DFT results

[DFT (LDA)] Ir3Ag3Co2 in No. 38, on the lattice of Co2Ag3Cu3: electronic DOS in a window of about ±0.2 eV centered on the Fermi energy = 1.174 states/eV per atom, spin polarization near the Fermi level = -18.72 %, maximum local spin moment = 0.803 μB
[DFT-r2SCAN] SnGa2BaO6 in No. 123: electronic DOS in a window of about ±0.2 eV centered on the Fermi energy = 0.301 states/eV per atom
[SCAN+rVV10] SbPS in No. 129: electronic DOS in a window of about ±0.2 eV centered on the Fermi energy = 0.251 states/eV per atom
[DFT (LDA)] Ni3Ir5 in No. 119: electronic DOS in a window of about ±0.2 eV centered on the Fermi energy = 1.625 states/eV per atom